Simulation summary

compound  symmetry  case  functional  enthalpy of formation [eV atom⁻¹]
CsTlSe  C2/m  -  DFT (PBE)  -0.78
KSbS3  Pc  -  r2SCAN+rVV10  -0.57
La$_3$HfSb$_5$  P6$_3$/mcm  -  r2SCAN+rVV10  -1.22
Li$_4$NiWO$_6$  C2  -  DFT (PBE)  -1.93
TiNiGa  P6$_3$/mmc  no spin  r2SCAN meta-GGA  -0.53
TlBeF$_3$  Pnma  -  DFT (PBE)  -2.71
LiTi$_2$AsTe$_2$  R$\bar{3}$m  -  r2SCAN+rVV10  -1.01
C5H10N2Cl2  Pbcn  -  r2SCAN+D4  -0.19